DFT results

## ordered LiSrAs0.25P0.75 in Pm
GGA-PBEsol results
average bond length from As to its 9 closest atoms: 2.966 Å
average bond length from P to its 9 closest atoms: 2.938 Å

## ordered LiSrAs0.75P0.25 in Pm
GGA-PBEsol results
average bond length from As to its 9 closest atoms: 2.988 Å
average bond length from P to its 9 closest atoms: 2.959 Å

## ordered BaLaSb0.75As0.25 in Amm2
r²SCAN results
average bond length from As to its 9 closest atoms: 3.460 Å

## AsBiCa4O in Cmcm
r²SCAN results
average bond length from As to its 9 closest atoms: 3.222 Å